DFT results

The etch step (*Ge)SiF3 + *Ge-F → *Ge + *Ge + SiF4(g) (SiF4 leaving, with a neighbour's F; once the site has reacted with 2 F2; Ge in place of three of the site's Si neighbours) on Si(100)-(2×1) slab fully F-capped at the dimers, one F per dimer atom (1.18 nm² surface cell) was studied in transition-state theory on r2SCAN+rVV10 (remark: this method missed its lab check on barriers), where its log10 of the barrier-crossing rate constant in s⁻¹ at 25 °C equals 3.1, its log10 of the barrier-crossing rate constant in s⁻¹ at 250 °C equals 7.4 and its log10 of the barrier-crossing rate constant in s⁻¹ at 600 °C equals 9.6.

Within transition-state theory on HSE06-D3(BJ)//r2SCAN+rVV10, the reaction CH3* + H* → CH4(g) (recombinative desorption) at two bonded surface atoms (Ge-CH3 and Ge-H) on otherwise H-covered Si(110) (1.25 nm² cell) (remark: r2SCAN+rVV10 missed its lab check on barriers) is found to have a log10(k/s⁻¹) from the start of the reaction path at 400 °C of -5.8, a log10(k/s⁻¹) from the start of the reaction path at 600 °C of -1.3, a log10(k/s⁻¹) from the start of the reaction path at 800 °C of 1.5 and a log10(k/s⁻¹) from the start of the reaction path at 1000 °C of 3.5.

Within transition-state theory on RPBE//r2SCAN+rVV10, the reaction O-AlEt2* → O-Al(CH2CH2)* + C2H6 (hydrogen transfer between ligands; following O-H* + AlEt3 → O-AlEt2* + C2H6; the grafted Al is bonded to one O and one OH of the surface) on low-cristobalite SiO$_{2}$(101) with 4.9 single silanol groups per square nanometre (1.63 nm² surface cell) (remark: not checked against measurements; a lower path may exist) is found to have a log₁₀ of the first-order rate constant for barrier crossing at 100 °C, in s⁻¹ of -25.6, a log₁₀ of the first-order rate constant for barrier crossing at 200 °C, in s⁻¹ of -17.5, a log₁₀ of the first-order rate constant for barrier crossing at 300 °C, in s⁻¹ of -12.1 and a log₁₀ of the first-order rate constant for barrier crossing at 400 °C, in s⁻¹ of -8.4.

The ligand transfer O* + NbF5 → O-NbF4* + F*, which hands F to a top Al atom (originally bonded to 3 O) on pristine amorphous Al$_{2}$O$_{3}$ surface (1.11 nm² surface cell) was studied in transition-state theory on rev-vdW-DF2//r2SCAN+rVV10 (remark: not checked against measurements; a higher saddle may lie on the way; a ligand has nearly transferred in the adsorbed state; one patch of a glass that a learned potential made; other bonds change too), where its log10 of the first-order rate constant in s⁻¹ for reaction of the adsorbed reactant at 150 °C equals 8.9, its log10 of the first-order rate constant in s⁻¹ for reaction of the adsorbed reactant at 250 °C equals 9.8 and its log10 of the first-order rate constant in s⁻¹ for reaction of the adsorbed reactant at 350 °C equals 10.5.

Within transition-state theory on HSE06-D3(BJ)//r2SCAN+rVV10, the reaction N-H* + AlMe3 → N-AlMe2* + CH4 (first ligand exchange) on AlN(10-10), with one NH2 on each top Al and one H on each top N (0.93 nm² cell) (remark: r2SCAN+rVV10 missed its lab check on barriers; a higher saddle may lie on the way; other bonds change too) is found to have a log₁₀ of the first-order rate constant for reaction from the adsorbed state, in s⁻¹, at 100 °C of -1.7, a log₁₀ of the first-order rate constant for reaction from the adsorbed state, in s⁻¹, at 200 °C of 1.2, a log₁₀ of the first-order rate constant for reaction from the adsorbed state, in s⁻¹, at 300 °C of 3.1 and a log₁₀ of the first-order rate constant for reaction from the adsorbed state, in s⁻¹, at 400 °C of 4.5.

Within transition-state theory on HSE06-D3(BJ)//r2SCAN+rVV10, the reaction Br* + H* → HBr(g) (recombinative desorption) at two bonded surface atoms (Si-Br and C-H) on otherwise H-covered (11$\bar{2}$0) surface of 4H-SiC (1.07 nm² surface cell) (remark: r2SCAN+rVV10 missed its lab check on barriers; the products lie above the transition state; the saddle may be that of another motion) is found to have a log₁₀ of the first-order rate constant for barrier crossing at 1100 °C, in s⁻¹ of 1.4, a log₁₀ of the first-order rate constant for barrier crossing at 1350 °C, in s⁻¹ of 3.5 and a log₁₀ of the first-order rate constant for barrier crossing at 1600 °C, in s⁻¹ of 5.1.

Within transition-state theory on rev-vdW-DF2//r2SCAN+rVV10, the reaction H* + H* → H2(g) (recombinative desorption) at two bonded surface atoms (Ga-H and N-H) on otherwise clean GaN(10-10), with one Al atom in the nearest like top site that isn't bonded to the site (1.32 nm² cell) (remark: r2SCAN+rVV10 missed its lab check on barriers) is found to have a log₁₀ of the first-order rate constant for barrier crossing at 700 °C, in s⁻¹ of 1.6, a log₁₀ of the first-order rate constant for barrier crossing at 900 °C, in s⁻¹ of 3.6 and a log₁₀ of the first-order rate constant for barrier crossing at 1100 °C, in s⁻¹ of 5.1.

The reaction H* + H* → H2(g) (recombinative desorption; both atoms leave one Ge atom) with both atoms from the first of two neighbouring top atoms that aren't dimerised (GeH-H and GeH-H) on H-terminated Ge(001)-(2×1) under +1.5% in-plane strain (2.64 nm² surface cell) was studied in transition-state theory on RPBE//r2SCAN+rVV10 (remark: r2SCAN+rVV10 missed its lab check on barriers), where its log₁₀ of the first-order rate constant for barrier crossing at 300 °C, in s⁻¹ equals 0.5, its log₁₀ of the first-order rate constant for barrier crossing at 400 °C, in s⁻¹ equals 2.5 and its log₁₀ of the first-order rate constant for barrier crossing at 500 °C, in s⁻¹ equals 3.9.

The reaction N-H* + N-Hf(NMe2)3* → (N)2Hf(NMe2)2* + HNMe2 (later ligand exchange; following N-H* + Hf(NMe2)4 → N-Hf(NMe2)3* + HNMe2; the grafted Hf is bonded to one NH and one NH2 of the surface) on β-Si3N4(0001) with 6.0 NH2 and 6.0 NH per nm² (1.50 nm² cell) was studied in transition-state theory on RPBE//r2SCAN+rVV10 (remark: r2SCAN+rVV10 missed its lab check on barriers; the products lie above the transition state), where its log₁₀ of the first-order rate constant for barrier crossing at 100 °C, in s⁻¹ equals 3.0, its log₁₀ of the first-order rate constant for barrier crossing at 200 °C, in s⁻¹ equals 5.1, its log₁₀ of the first-order rate constant for barrier crossing at 300 °C, in s⁻¹ equals 6.4 and its log₁₀ of the first-order rate constant for barrier crossing at 400 °C, in s⁻¹ equals 7.3.